the gas-phase protolysis Ni(Me-amd)2 + N2H4 → Ni(Me-amd)(NH2NH) + HMe-amd, HMe-amd: N,N'-dimethylacetamidine, Me-amd: N,N'-dimethylacetamidinate by ωB97X-D3(BJ) → length of the new nickel–nitrogen bond in the first reaction product 1.84 angstrom, first-product Mayer bond order for the newly created Ni–N bond 1.43, Ni Hirshfeld charge (first product) 0.14 e, r(H–N) for the bond formed in the second product 1.00 angstrom, BO_Mayer(H–N) of the new bond in product 2 0.97